Computed values

B2GP-PLYP-D3(BJ)//ωB97X-D3(BJ) predicts that the process e⁻ + WF4(OH) → WF4⁻ + OH (DEA, gas phase) (remark: not checked against measurements) has a thermodynamic energy threshold E_thr at 0 K of 2.01 eV.